compound	space group	system	theory	remark	result	measured
rock-salt ZrC	Fm-3m	(001) surface, 18.8 Å film	DFT (PBEsol)	doubtful: it includes the strain energy of another functional's geometry	surface energy γ 1.82 J m-2	ZrC (Fm-3m): mean surface energy 0.9 J/m²
barium metatitanate	Amm2	neutral O vacancy (V(O)) (next to 2 Ti), 30-atom simulation cell, with respect to the elemental phases	SevenNet-0 (machine-learned potential)	-	defect formation energy 5.51 eV	-
trisodium orthovanadate	I-42m	vanadium-site Ti (Ti(V)), site fraction 1/4	DFT (r2SCAN)	-	total spin magnetic moment of the cell 1 μ_B; maximum local spin moment 0.220 μ_B	-
Hg2MgTe3(100) surface	I-4m2	9.2 Å thick film	DFT (PBEsol)	-	EA 4.18 eV	-
Ga3Te2Se	-	2D form	HSE06+D3(BJ)	doubtful	IP 5.65 eV	-
SnSiGe2	R3m	-	DFT (LDA)	-	mean density of states in a window of roughly ±0.4 eV centred on E_F 0.077 states/eV per atom	-
AgLi3H4F8	R-3m	-	SevenNet-l3i5 (machine-learned potential)	-	B_0 42 GPa	-
Sn2ZnNi(10-10) surface	P-3m1	3.7 Å thick film	PET-OMat-S (machine-learned potential)	-	surface energy γ 0.69 J m-2	-